Simulation summary

We ran r2SCAN on a Mg dopant on a Zn site in tetragonal BaZnIn3 (I4mm) (1 out of 5) and found that its unit-cell parameter a is 4.819 Å, its lattice constant c is 12.03 Å, its doped-site bond distance d_avg, averaged over the 5 nearest neighbours is 2.909 Å and its per-atom volume change ΔV/V0 is 1.749 %.

We ran r2SCAN on a Cr dopant on a Fe site in tetragonal Hf2FeIr (P4/mmm) (1 out of 8) and found that its density of states N(E) averaged over approximately EF ± 0.4 eV is 0.616 states/eV per atom, its spin polarization ratio near the Fermi energy is 2.99 %, its total spin magnetic moment of the cell is 8.968 Bohr magnetons and its largest local magnetic moment (spin contribution) is 2.050 Bohr magnetons.

When half-Heusler HfRhAs is calculated with HSE06, the calculated widest gap in the density of states around EF is 1.031 eV and the calculated energy gap between occupied and unoccupied states is 1.031 eV.

When the (110) surface of α-ZrSi (Pnma) (6.6 Å film) is calculated with r2SCAN, the density of states N(E) averaged over approximately EF ± 0.2 eV is 0.412 states/eV per atom.

We ran PET-OMat-S (machine-learned potential) on Mo substituting for Ti in HfTiMn4 (F-43m) (1 in 4) and found that its substitutional energy is 0.94 eV.

We ran r²SCAN+SOC on an In dopant on a Si site in tetragonal Zr2MoSi2 (P4/mbm) (1 out of 12) and found that its substitutional energy is 2.37 eV.

We ran PBEsol+DMFT on Pb substituting for Cr in KCrS2 (R3m) (1 in 7) and found that its maximum dynamically screened moment of a d shell in the paramagnetic state is 3.116 Bohr magnetons and its largest unscreened (instantaneous) d-shell local moment is 3.326 Bohr magnetons.

When the (110) surface of cubic CoCuAl2 (Fm-3m) (10.2 Å thick film) is calculated with r2SCAN, the density of states N(E) averaged over approximately EF ± 0.2 eV is 0.576 states/eV per atom.

We ran SevenNet-0 (machine-learned potential) on tetragonal CuTiGe (I4/mmm) and found that its bulk modulus is 108 GPa.

We ran PBEsol on the (100) surface of orthorhombic HgZn4S4Se (Imm2) (3.9 Å thick film) and found that its ionization energy is 5.66 eV.

We ran r2SCAN on a Ni dopant on a vanadium site in tetragonal Ti2VCN2 (I4/mmm) (1 out of 5) and found that its substitutional energy is 3.27 eV.

We ran PBEsol on the neutral Cu vacancy in tetragonal Ba2Cu2CoO2S2 (I4/mmm) (36-atom simulation cell, with respect to the elemental phases) and found that its energy of formation is 0.39 eV.

When a Ni dopant on a Pt site in L12 PtCu3 (1 out of 8) is calculated with r²SCAN+SOC, the density of states N(E) averaged over approximately EF ± 0.4 eV is 0.519 states/eV per atom.

When the (100) surface of orthorhombic Cu2SiTe3 (Imm2) (4.2 Å thick film) is calculated with vdW-DF3-opt1, the EA is 4.02 eV.

When SrCaMg4Al4N8 (P1) is calculated with PBEsol, the heat of formation is -1.18 eV per atom.

We ran WC on a nanosheet of rhombohedral GeSe (R-3m) (4-layer slab) and found that its orientationally averaged effective hole mass (harmonic average) is 0.349 mₑ.

When trigonal Ba2Sr7 (P-3m1) is calculated with MACE-MPA-0 (machine-learned potential), the bulk modulus is 11 GPa.

When a Sr dopant on a Cd site in zinc blende CdTe (1 out of 16) is calculated with HSE06 (remark: doubtful: it includes the strain energy of another functional's geometry), the substitutional energy is -1.71 eV.

We ran MS1 on orthorhombic La5Pd2Al (Fmmm) and found that its density of states N(E) averaged over approximately EF ± 0.4 eV is 1.062 states/eV per atom.

When a Ti dopant on a Zr site (site 2 of 3) in trigonal Zr2S3 (P-31c) (1 out of 16) is calculated with PET-MAD-S 1.6 (machine-learned potential), the substitutional energy is 0.47 eV.

We ran LDA on a Fe dopant on a Ni site (site 2 of 2) in α-NiMoO4 (1 out of 4) and found that its total spin magnetic moment of the cell is 10 Bohr magnetons and its largest local magnetic moment (spin contribution) is 3.621 Bohr magnetons.

When the (010) surface of La2NiPtO6 (P21/c) (5.7 Å film) is calculated with PBEsol, the γ_surf is 1.11 J m⁻².

When a Pb dopant on a Sn site in trigonal In7Sn2 (P-31m) (1 out of 6) is calculated with PBEsol, the density of states N(E) averaged over approximately EF ± 0.4 eV is 0.471 states/eV per atom.

We ran HSE06 on the (10-10) surface of hexagonal Mn3Cu4Ge2 (P-62m) (6.0 Å thick film) and found that its magnetic moment is 1.43 μB/atom.